Simulation summary

tantalum(V) oxide (Ta₂O₅) [Pbam] / BLYP / E_f: -3.04 eV/atom; vs experiment: Ta2O5 (phase not stated): formation enthalpy -489 kcal/mol (298 K)